Within r²SCAN+D3(BJ), AuO2F6 (space group P-1) (at 1 GPa) is found to have a lowest Γ-point phonon frequency excluding acoustic modes (imaginary reported as negative) of 95.87 cm-1.
BaCaSnBi (space group Pmmm) was studied in r2SCAN meta-GGA, where its lowest Γ-point phonon frequency excluding acoustic modes (imaginary reported as negative) equals 46.11 cm-1.
MoAs2 (space group C2/m) (uniaxial strain ε = +3% along [001]) was studied in MACE-MPA-0 (machine-learned potential), where its lowest Γ-point phonon frequency excluding acoustic modes (imaginary reported as negative) equals 130.2 cm-1.
LuIrCoIn (space group F-43m) was studied in DFT (PBEsol), where its lowest Γ-point phonon frequency excluding acoustic modes (imaginary reported as negative) equals 146.8 cm-1.
Within HSE06 hybrid DFT, Na2TeF6 (space group P-31m) is found to have a lowest Γ-point phonon frequency excluding acoustic modes (imaginary reported as negative) of -71.74 cm-1.
W2InGaO8 (space group Imm2) was studied in SevenNet-l3i5 (machine-learned potential), where its lowest Γ-point phonon frequency excluding acoustic modes (imaginary reported as negative) equals 90.39 cm-1.
Be2ZnSe3 (space group Cc) ((001) biaxial strain, ε = +2.4%) was studied in r2SCAN meta-GGA, where its lowest Γ-point phonon frequency excluding acoustic modes (imaginary reported as negative) equals 78.20 cm-1, its average electronic part of the relative permittivity equals 5.846 and its n_avg (long-wavelength limit, mean over directions) equals 2.418.
Within DFT-LDA, TiCuAl4 (space group I4/mmm) is found to have a lowest Γ-point phonon frequency excluding acoustic modes (imaginary reported as negative) of 23.50 cm-1.
Zn8SeTe7 (space group P3m1) was studied in PET-OMat-S (machine-learned potential), where its lowest Γ-point phonon frequency excluding acoustic modes (imaginary reported as negative) equals 19.97 cm-1.
Within rev-vdW-DF2, AlB2-type HfB2 (space group P6/mmm) (uniaxial strain ε = +3% along [11-20]) is found to have a lowest Γ-point phonon frequency excluding acoustic modes (imaginary reported as negative) of 425.7 cm-1.
Within r2SCAN meta-GGA, MgAuCuGa (space group F-43m) is found to have a lowest Γ-point phonon frequency excluding acoustic modes (imaginary reported as negative) of 81.61 cm-1.
Within DFT (PBEsol), TiTaSb (space group I4/mmm) is found to have a lowest Γ-point phonon frequency excluding acoustic modes (imaginary reported as negative) of 95.55 cm-1.
Within DFT (PBEsol), L12 MnNi3 (space group Pm-3m) (+2% uniaxial strain along [001]) is found to have a lowest Γ-point phonon frequency excluding acoustic modes (imaginary reported as negative) of 213.8 cm-1.
Within DFT (PBEsol), Ti3Mo3Al2 (space group Pmm2) is found to have a lowest Γ-point phonon frequency excluding acoustic modes (imaginary reported as negative) of 92.02 cm-1.
NaZnSb (space group P-6m2) was studied in PET-MAD-S 1.6 (machine-learned potential), where its lowest Γ-point phonon frequency excluding acoustic modes (imaginary reported as negative) equals 61.25 cm-1.
Ca2SF2 (space group P-3m1) was studied in r2SCAN meta-GGA, where its lowest Γ-point phonon frequency excluding acoustic modes (imaginary reported as negative) equals 159.3 cm-1, its average κ_L at 300 K equals 7.582 W/m-K, its 300 K lattice thermal conductivity (LTC) transverse to the c axis equals 6.995 W/m-K, its c-axis phonon thermal conductivity κ_ph at T = 300 K equals 8.755 W/m-K and its mean κ_lat of the monoisotopic crystal at T = 300 K equals 7.669 W/m-K.
Within DFT (PBEsol), La2AuCu (space group P4/mmm) is found to have a lowest Γ-point phonon frequency excluding acoustic modes (imaginary reported as negative) of 63.53 cm-1.
Within PET-OMAD-S (machine-learned potential), NaTlCdS2 (space group C2/m) is found to have a lowest Γ-point phonon frequency excluding acoustic modes (imaginary reported as negative) of 31.72 cm-1.
MoPd4 (space group I4/m) (biaxially strained by +3% in the (001) plane, cell otherwise fixed) was studied in DFT (PBEsol), where its lowest Γ-point phonon frequency excluding acoustic modes (imaginary reported as negative) equals 128.8 cm-1.
Within PET-OMat-S (machine-learned potential), NbNi2 (space group Immm) is found to have a lowest Γ-point phonon frequency excluding acoustic modes (imaginary reported as negative) of 172.8 cm-1.
Within HSEsol, BaSrCdAs2 (space group Cmc21) ((001) biaxial strain, ε = -3%) is found to have a lowest Γ-point phonon frequency excluding acoustic modes (imaginary reported as negative) of 63.85 cm-1.
La2AuAg3 (space group Pmm2) (at 4 GPa) was studied in HSE06 hybrid DFT, where its lowest Γ-point phonon frequency excluding acoustic modes (imaginary reported as negative) equals 56.44 cm-1.
PdSi2P3 (space group Imm2) was studied in MACE-MPA-0 (machine-learned potential), where its lowest Γ-point phonon frequency excluding acoustic modes (imaginary reported as negative) equals 78.40 cm-1.
Within BEEF-vdW, MgGa2GeN4 (space group I-42m) (-1.5% uniaxial deformation along [001], cell otherwise fixed) is found to have a lowest Γ-point phonon frequency excluding acoustic modes (imaginary reported as negative) of 197.5 cm-1.